Calculations on Si5TeO12 [C2, monoclinic] with r²SCAN yield a volume per atom of 14.0 A^3/atom.